At the PBEsol level, Na3PS4 (space group I-43m) shows a lowest optical phonon at the zone centre (negative if imaginary) of 75.74 cm⁻¹, a mean electronic relative permittivity of 4.375, a long-wavelength refractive index (mean over directions) of 2.092 and a birefringence (extraordinary less ordinary index) of 0.000.
At the CHGNet 0.3.0 (machine-learned potential) level, PtZrCaSrO6 (space group Pmmm) shows a lowest optical phonon at the zone centre (negative if imaginary) of -340.7 cm⁻¹.
At the revPBE+D3(BJ) level, ZnGeN2 (space group P3m1) (fixed ZnSiN2 cell) shows a lowest optical phonon at the zone centre (negative if imaginary) of 101.2 cm⁻¹.
According to PBE, AlSc2YN4 (space group P4mm) has a lowest optical phonon at the zone centre (negative if imaginary) of -224.1 cm⁻¹.